First-principles data

Crystal; Case; Theory; Remark; Shortest bond length Si-F [Å]; Longest bond length Si-F [Å]; Bond length Si-O (to the surface) [Å]; Height above the adsorbate-free surface's top heavy atom [Å]
(001)-oriented anatase TiO2 after surface hydroxylation (4.7 × 10¹⁴ terminal OH groups/cm²); Si atom (bonded to 4 F, and to O of the surface) of intact adsorbed SiF4, adsorbate coverage of 0.78 per nm²; r2SCAN+rVV10; the real surface's full reconstruction is left out; 1.57; 1.74; 1.66; 0.6